## monoclinic As2BiGa2In2Sb (#6)
PET-OMat-S (machine-learned potential) results
ΔH_mix relative to InGaAsBi (R3m) and InGaAsSb (R3m): 1.453 meV/atom